First-principles data

formula, space group, theory, result
SrPr2Sc2O7, I4/mmm, r2SCAN, mean Bader basin volume (Sr) 17.8 Å³; mean Bader basin volume (Pr) 17.7 Å³; mean Bader basin volume (Sc) 7.8 Å³; mean Bader basin volume (O) 14.3 Å³
Cs2LiCeBr6 elpasolite, -, r²SCAN+U, mean Bader basin volume (Cs) 41.3 Å³; mean Bader basin volume (Li) 4.0 Å³; mean Bader basin volume (Ce) 20.5 Å³; mean Bader basin volume (Br) 41.7 Å³
monoclinic Y4AsTe2Se, P2/m, r²SCAN+rVV10, mean Bader basin volume (Y) 16.5 Å³; mean Bader basin volume (As) 33.7 Å³; mean Bader basin volume (Te) 40.0 Å³; mean Bader basin volume (Se) 32.1 Å³
orthorhombic Hf7Co2Sn2, Imm2, r2SCAN, mean Bader basin volume (Hf) 17.6 Å³; mean Bader basin volume (Co) 20.9 Å³; mean Bader basin volume (Sn) 29.4 Å³
tetragonal ordered Hf0.5Zr0.5Zn, P4/mmm, r2SCAN, mean Bader basin volume (Hf) 17.1 Å³; mean Bader basin volume (Zr) 16.4 Å³; mean Bader basin volume (Zn) 19.2 Å³
triclinic C13H10ClN3OS, P-1, r²SCAN+rVV10, mean Bader basin volume (C) 9.6 Å³; mean Bader basin volume (H) 5.6 Å³; mean Bader basin volume (O) 19.0 Å³; mean Bader basin volume (N) 13.5 Å³; mean Bader basin volume (S) 30.7 Å³; mean Bader basin volume (Cl) 29.7 Å³
orthorhombic Sc7Pt2Te2, Imm2, r2SCAN, mean Bader basin volume (Sc) 13.6 Å³; mean Bader basin volume (Pt) 38.8 Å³; mean Bader basin volume (Te) 37.0 Å³
tetragonal HfPtAl5, P4/mmm, r2SCAN, mean Bader basin volume (Hf) 16.8 Å³; mean Bader basin volume (Pt) 37.7 Å³; mean Bader basin volume (Al) 12.9 Å³
Ba3ZnFe2O9, P-3m1, r²SCAN+U, mean Bader basin volume (Ba) 20.1 Å³; mean Bader basin volume (Zn) 8.4 Å³; mean Bader basin volume (Fe) 6.8 Å³; mean Bader basin volume (O) 11.8 Å³
monoclinic Y4RuIn2, C2/m, r2SCAN, mean Bader basin volume (Y) 18.9 Å³; mean Bader basin volume (Ru) 34.9 Å³; mean Bader basin volume (In) 38.8 Å³
Cr2FeN, Cmcm, r2SCAN, mean Bader basin volume (Cr) 10.3 Å³; mean Bader basin volume (Fe) 13.8 Å³; mean Bader basin volume (N) 8.8 Å³
tetragonal TmPd2Si2, I4/mmm, r2SCAN, mean Bader basin volume (Tm) 15.3 Å³; mean Bader basin volume (Pd) 18.6 Å³; mean Bader basin volume (Si) 15.4 Å³
tetragonal CsNaMg2Sb2, P4mm, r²SCAN+rVV10, mean Bader basin volume (Cs) 44.0 Å³; mean Bader basin volume (Na) 12.9 Å³; mean Bader basin volume (Mg) 7.7 Å³; mean Bader basin volume (Sb) 64.2 Å³
Ba3YHf2O9, P-3m1, r2SCAN, mean Bader basin volume (Ba) 23.4 Å³; mean Bader basin volume (Y) 11.7 Å³; mean Bader basin volume (Hf) 9.8 Å³; mean Bader basin volume (O) 14.5 Å³
C16H26Cu2N4O12, P-1, r²SCAN+rVV10, mean Bader basin volume (N) 13.2 Å³; mean Bader basin volume (H) 4.7 Å³; mean Bader basin volume (Cu) 9.2 Å³; mean Bader basin volume (C) 8.6 Å³; mean Bader basin volume (O) 16.5 Å³
orthorhombic Rb3PaS4, Cmmm, r²SCAN+rVV10, mean Bader basin volume (Rb) 28.9 Å³; mean Bader basin volume (Pa) 19.6 Å³; mean Bader basin volume (S) 35.4 Å³